Computed values

Calculations on a Mo substitutional on Sn in tetragonal rutile SnO2 (net spin 1 μB at charge +1 and 2 μB at charge 0) with DD-r2SCAN (remark: such values missed their lab check) yield a FWHM at 0 K of the luminescence from hole capture by a centre of charge 0 of 0.58 eV. With PBEsol on r2SCAN+rVV10 geometries, we obtain for a shorted FeCAP made of (001)-oriented Pca21 ZrO2 and W(110) electrodes (8 cation planes thick, bcc W strained to fit the film, abrupt single-domain model, polarization counted from cubic fluorite, with 1 O removed for each outermost cation at its top interface, polarized away from the top interface) (remark: not checked against measurements) an electron barrier shift ΔΦ_e at the upper interface (nonstoichiometric minus stoichiometric) of -0.27 eV.